[r2SCAN+rVV10] PdSeS in P2₁/c, +1% uniaxial strain along [001]: lowest optical phonon frequency at Γ (imaginary shown as negative) = 23.68 1/cm
[RPBE] rock-salt InN in Fm-3m, +1.6% biaxial strain in the (001) plane: lowest optical phonon frequency at Γ (imaginary shown as negative) = 163.0 1/cm
[PET-OMat-S (machine-learned potential)] InGaPAs in P3m1: lowest optical phonon frequency at Γ (imaginary shown as negative) = 49.71 1/cm
[PBE] WZ InP, -0.8% uniaxial strain along [1-100]: lowest optical phonon frequency at Γ (imaginary shown as negative) = 46.72 1/cm
[PBEsol] CsVBr₃ in P6₃/mmc, +1.5% biaxial strain in the (10-10) plane (remark: not the ground state): lowest optical phonon frequency at Γ (imaginary shown as negative) = 24.57 1/cm
[PET-OMat-S (machine-learned potential)] Fe₂CoPt in Pmmm: lowest optical phonon frequency at Γ (imaginary shown as negative) = 120.1 1/cm
[PBEsol] SnBe₄SSe₄ in Imm2: lowest optical phonon frequency at Γ (imaginary shown as negative) = -31.88 1/cm
[SevenNet-l3i5 (machine-learned potential)] ScYTa₂O₈ in C2: lowest optical phonon frequency at Γ (imaginary shown as negative) = 99.62 1/cm
[PW91] zinc-blende GaN in F-43m, +2.4% biaxial strain in the (110) plane: lowest optical phonon frequency at Γ (imaginary shown as negative) = 510.4 1/cm
[PBEsol] RuAl in P6̄m2, on the lattice of CoAl: lowest optical phonon frequency at Γ (imaginary shown as negative) = 272.7 1/cm
[PBEsol] Tl₃Br₂I in P6̄m2: lowest optical phonon frequency at Γ (imaginary shown as negative) = 29.26 1/cm, one-third of the trace of the high-frequency dielectric tensor = 5.629, static refractive index n(0) averaged over directions = 2.373
[PET-OMAD-S+D3(BJ) (machine-learned potential)] ordered In₀.₅Ga₀.₅Se, 2D sheet: lowest optical phonon frequency at Γ (imaginary shown as negative) = 39.10 1/cm
[SevenNet-l3i5+D3(BJ) (machine-learned potential)] LuScF₆ in P3̄m1: lowest optical phonon frequency at Γ (imaginary shown as negative) = 55.71 1/cm
[PBEsol] KLaTi2O6 in Fm-3m: lowest optical phonon frequency at Γ (imaginary shown as negative) = -164.1 1/cm, one-third of the trace of the high-frequency dielectric tensor = 6.748, static refractive index n(0) averaged over directions = 2.598, linear birefringence (e-ray index minus o-ray index) = 0.000
[PBE] MoS₂, 2D sheet: lowest optical phonon frequency at Γ (imaginary shown as negative) = 277.9 1/cm
[PET-MAD-S 1.6 (machine-learned potential)] CsAlH₄ in Pnma: lowest optical phonon frequency at Γ (imaginary shown as negative) = 30.85 1/cm
[r2SCAN] Sc₈InGaAl₂N₁₂ in P1̄, -4.5% biaxial strain in the (001) plane, other dimensions held: lowest optical phonon frequency at Γ (imaginary shown as negative) = 156.8 1/cm
[GFN1-xTB (tight binding)] GeSi₂ in Imma, at 3 GPa: lowest optical phonon frequency at Γ (imaginary shown as negative) = 81.68 1/cm
[MACE-MPA-0 (machine-learned potential)] Ag2Cu3PdSn2 in Pm: lowest optical phonon frequency at Γ (imaginary shown as negative) = 51.07 1/cm
[PBE+D3(BJ)] HfPtS₄ in P2/m, -1% uniaxial strain along [100]: lowest optical phonon frequency at Γ (imaginary shown as negative) = -83.73 1/cm
[PET-OMat-S (machine-learned potential)] ordered RuGe₀.₅Si₀.₅ in P2₁: lowest optical phonon frequency at Γ (imaginary shown as negative) = 123.2 1/cm
[PBEsol] Al2AsSb in P3m1, -2% biaxial strain in the (0001) plane: lowest optical phonon frequency at Γ (imaginary shown as negative) = 50.74 1/cm
[PBE] LaLuO₂S in P3m1, +1.5% biaxial strain in the (0001) plane, other dimensions held: lowest optical phonon frequency at Γ (imaginary shown as negative) = 45.09 1/cm
[WC] RbTlTe₂ in P6₃/mmc: lowest optical phonon frequency at Γ (imaginary shown as negative) = 23.00 1/cm
[LDA] ZrCoP in F-43m: lowest optical phonon frequency at Γ (imaginary shown as negative) = 272.3 1/cm
[LDA] cubic K₂PtBr₆, +3% biaxial strain in the (001) plane: lowest optical phonon frequency at Γ (imaginary shown as negative) = -40.80 1/cm
[GFN1-xTB (tight binding)] ordered PbS₀.₂Te₀.₈ in I4/mmm: lowest optical phonon frequency at Γ (imaginary shown as negative) = -182.5 1/cm
[MACE-MPA-0 (machine-learned potential)] ordered In₀.₅Al₀.₅As₀.₅Sb₀.₅ in R3m: lowest optical phonon frequency at Γ (imaginary shown as negative) = 40.44 1/cm
[SevenNet-l3i5 (machine-learned potential)] LiAlZr₂O₆ in Pmm2: lowest optical phonon frequency at Γ (imaginary shown as negative) = -281.0 1/cm
[PET-OMat-S+D3(BJ) (machine-learned potential)] ordered AlTe₀.₂₅Se₀.₃₇₅S₀.₃₇₅ in P3m1, on the lattice of Ga8Te2Se3S3: lowest optical phonon frequency at Γ (imaginary shown as negative) = -41.61 1/cm
[r2SCAN] B1 ZrN, +1.5% biaxial strain in the (001) plane: lowest optical phonon frequency at Γ (imaginary shown as negative) = 446.5 1/cm
[PBEsol] lonsdaleite Si, +0.5% biaxial strain in the (10-10) plane: lowest optical phonon frequency at Γ (imaginary shown as negative) = 96.27 1/cm